{"compound": "Cd2Nb", "space_group": "#70", "method": "PET-OMat-S (machine-learned potential)", "frequency of the lowest Γ-point optical mode (negative values denote imaginary frequencies) [cm⁻¹]": -74.41}
{"compound": "gamma-Y2Si2O7", "method": "DFT (PBEsol)", "calculated density [g/cm³]": 4.073, "mean nearest-neighbour (NN) spacing [angstrom]": 1.746, "a-axis lattice constant [angstrom]": 4.710, "b-axis lattice constant [angstrom]": 10.81, "unit-cell parameter c [angstrom]": 5.569, "lattice angle β of the conventional cell [°]": 95.99, "experimental value": "density = 4.04 g/cm³ (γ, theoretical density)"}